According to RPBE//rev-vdW-DF2, adsorbed Al(CH₃)₃ on Rh(111) with preadsorbed CH₃ at 7.0 per nm² (1.01 nm² surface supercell) (remark: the same calculation in rev-vdW-DF2 missed its lab check on clean surfaces) has an adsorbate binding energy (negative = attractive) of 0.12 eV.

According to rev-vdW-DF2, the reaction RhF₆(a) → RhF₅(a) + F(a) on RhSi(011) in the MnP structure with Si termination (axes b < a < c) (remark: it probably has a faster way to split) has a Rh-F bond length in the transition state (breaking bond) of 2.60 Å, a ν_imag of the transition state (magnitude, slab frozen) of 47 cm^-1, a q_ads(TS), net Bader charge of -2.23 e and a ZPVE correction to the forward barrier height of -0.02 eV.

At the ωB97M-V//r²SCAN+rVV10 level, the reaction Ni(acac)* + F* + Hacac(g) → Ni(acac)2* + HF(g) at a top Ni atom (originally bonded to 5 F) on (110) surface of NiF₂ (surface unit cell of 1.20 nm²) (remark: not checked against measurements; crowded by its periodic images) shows a reaction energy for uptake of the ligand of 0.19 eV.

At the scalar-relativistic r²SCAN level, a free pair of neutral vanadium and germanium atoms (putative electronic ground state) shows an energy of the highest occupied orbital at an internuclear distance of 2 Å of -4.47 eV and an energy of the highest occupied orbital at an internuclear distance of 2.2 Å of -4.41 eV.

According to HSE06-D3(BJ)//r²SCAN+rVV10, the reaction O-H* + HfCl4 → O-HfCl3* + HCl (first ligand exchange) on OH/H-terminated GaAs(110), with one OH per surface Ga and one H per surface As (surface cell area 1.35 nm²) (remark: not checked against measurements) has a ΔE_ads before reaction (negative if bound) of -1.86 eV, a net reaction energy including product desorption, from separated reactants to separated products of -1.09 eV, an energy change from separated reactants to products still adsorbed on the surface of -1.29 eV and an energy cost of desorbing the gaseous product from the surface of 0.20 eV.

According to harmonic transition-state theory on RPBE//rev-vdW-DF2, the elementary step Al(CH₂CHCH₂)I₂* → AlI₂* + CH₂CHCH₂* on IrAl(110) with mixed Al/Ir termination has a base-10 logarithm of the forward reaction rate constant in s⁻¹ at 200 °C of 6.5, a base-10 logarithm of the forward reaction rate constant in s⁻¹ at 300 °C of 7.8, a base-10 logarithm of the forward reaction rate constant in s⁻¹ at 400 °C of 8.6, a log10 of the reverse reaction rate per site in s⁻¹ at unit coverages and 300 °C of 5.4 and a log10 of the probability of reaction per surface impingement from the gas at 300 °C of 0.0.

According to RPBE on r²SCAN geometries, vacancy-mediated migration of La in cubic iridium (Ir) in No. 225 (occupying the Ir lattice site, associated with a missing Ir atom) (remark: not checked against measurements; may not be converged with the cell's size) has an impurity–vacancy binding energy (positive if attractive) of 0.97 eV.

At the B2GP-PLYP-D3(BJ)//ωB97X-D3(BJ) level, the gas-phase electron-impact dissociative ionization SiF(NCO) + e⁻ → NCO⁺ + SiF + 2e⁻ (remark: not checked against measurements) shows a thermochemical threshold Eth(0 K) of 16.71 eV.